{"compound": "WNbRuNi", "space_group": "Pmmm", "method": "GGA-PBEsol", "Hill-averaged Poisson ratio": 0.332, "v_L (polycrystal) [km/s]": 5.608, "polycrystalline shear wave velocity [km/s]": 2.815, "elastic Debye temperature θ_D [K]": 388.9}
{"compound": "BaZnO2", "space_group": "Cmcm", "system": "biaxially strained by +2% in the (010) plane", "method": "HSE06 hybrid DFT", "calculated direct gap E_g,dir [eV]": 3.744}